First-principles data

Compound, Space group, Case, Theory, Remark, Result, measured
indium antimonide (InSb), I4₁/amd, -, DFT-HSE06, doubtful: it relaxed to a cell whose proportions differ from the given one's by over 8%, computed bandgap energy 0.00 eV, "InSb (cubic, F-43m): band gap 0.18 eV (300 K)"
ordered Sn₀.₈₇₅Ge₀.₁₂₅, I-42m, -, DFT-r2SCAN, -, DOS within ~0.2 eV of EF 0.482 states/eV per atom, -
AlGeS₂, R-3m, using the AlSnS₂ cell parameters, DFT-r2SCAN, -, mean carrier speed at the Fermi energy 4.923 10⁵ m/s; direction-averaged ωp 3.682 eV; intraband plasma frequency ωp (E ∥ ab) 3.986 eV; Drude ħω_p (c-axis component) 2.981 eV; direction-averaged ρλ 28.72 10⁻¹⁶ Ω m²; resistivity–mean free path product in the basal plane 25.30 10⁻¹⁶ Ω m², -
Na4GaBr5, I4/m, -, TASK, -, computed smallest direct gap 4.225 eV, -